Calculated properties

According to GGA-PBEsol, the (100) face of Zr₄N₅ (I4/m) (film thickness 14.4 Å) has a surface formation energy of 1.54 J m-2.